Simulation summary

- rhombohedral LaAuO2 (R-3m): DFT-r2SCAN volume 19.4 Å³ per atom